crystal; symmetry; system; method; d_min(Ru–Ru) [angstrom]; d_min(Ru–Ir) [angstrom]; d_min(Ir–Ir) [angstrom]
Ir (iridium); Fm-3m; random distribution of Ru on the Ir sublattice, defect-to-lattice-site ratio 25.0:100; GGA-PBEsol; 2.63; 2.64; 2.66